DFT results

## glassy Ga28Se6Te66
r²SCAN+rVV10 results
remark: a learned potential made the glass
harmonic heat capacity at 100 K: 0.179 J/g·K
harmonic heat capacity at 150 K: 0.203 J/g·K
harmonic heat capacity at 200 K: 0.214 J/g·K
harmonic heat capacity at 250 K: 0.219 J/g·K
harmonic heat capacity at 300 K: 0.222 J/g·K
harmonic heat capacity at 400 K: 0.226 J/g·K

## amorphous As39Ge30Se31
r²SCAN+rVV10 results
remark: a learned potential made the glass; this method failed its lab check; its conductivities tend to be low
AF thermal conductivity at 100 K: 0.164 W m⁻¹ K⁻¹
AF thermal conductivity at 150 K: 0.176 W m⁻¹ K⁻¹
AF thermal conductivity at 200 K: 0.181 W m⁻¹ K⁻¹
AF thermal conductivity at 250 K: 0.183 W m⁻¹ K⁻¹
AF thermal conductivity at 400 K: 0.186 W m⁻¹ K⁻¹
AF thermal conductivity at 500 K: 0.187 W m⁻¹ K⁻¹

## glassy ZrO2-Bi2O3-TiO2 (28.6 mol% TiO2 and 14.3 mol% Bi2O3, balance ZrO2)
r²SCAN+rVV10 results
remark: a learned potential made the glass
electronic dielectric constant εel: 5.17
relative permittivity εr (static): 28.8

## glassy B0.42Al0.28Si0.16Ca0.14OxNy (N/(N+O) = 0.11)
r²SCAN with HSE06's shift results
remark: a learned potential made the glass
calculated Tauc bandgap Eg: 5.886 eV
n at 633 nm: 1.611